bare NiAl(110) against amorphous SiO₂ terminated by 4.1 OH per nm², initial uptake of MoCl5 after the inhibitor aniline (100 Pa; a full layer wherever it stays), precursor pressure of 10 Pa | transition-state theory on rev-vdW-DF2//r2SCAN+rVV10 (no better than guessing on published processes) (remark: this method missed its lab check on sticking probabilities; first steps on ideal surfaces, not a film's selectivity; one patch of a glass that a learned potential made; the slab has a lower form; this approach missed its lab check on selectivity) | log10 of the uptake rate on NiAl(110) over that on SiO₂ at 250 °C 2.0 | log10 of the uptake rate on NiAl(110) over that on SiO₂ at 400 °C 2.5 | log10 of the uptake rate on NiAl(110) over that on SiO₂ at 550 °C 2.8